compound  symmetry  theory  result
zinc titanium tungsten oxide ZnTiWO6  P-31c, No. 163  r2SCAN meta-GGA  Ti NQCC (absolute value) 6.74 MHz; maximum titanium nuclear quadrupole resonance (NQR) frequency 1.45 MHz; electric field gradient (EFG) V_zz at tungsten nuclei 10.7 ×10²¹ V/m²; asymmetry parameter of the electric field gradient at W 0.00; electric field gradient (EFG) V_zz at oxygen nuclei 3.26 ×10²¹ V/m²; asymmetry parameter of the electric field gradient at O 0.46
Br1 Cr1 F6  P2_1, No. 4  r2SCAN+rVV10  Br NQCC (absolute value) 1159 MHz; maximum bromine nuclear quadrupole resonance (NQR) frequency 581 MHz
ScZr2Ru4Al intermetallic  R-3m, No. 166  r2SCAN meta-GGA  Zr NQCC (absolute value) 2.12 MHz; maximum zirconium nuclear quadrupole resonance (NQR) frequency 0.635 MHz; electric field gradient (EFG) V_zz at aluminum nuclei -0.47 ×10²¹ V/m²; asymmetry parameter of the electric field gradient at Al 0.00; Al NQCC (absolute value) 1.66 MHz; maximum aluminum nuclear quadrupole resonance (NQR) frequency 0.499 MHz
ordered Na1.5Li0.5HfTe3  C2/m, No. 12  r2SCAN+rVV10  Hf NQCC (absolute value) 207 MHz; maximum hafnium nuclear quadrupole resonance (NQR) frequency 44.3 MHz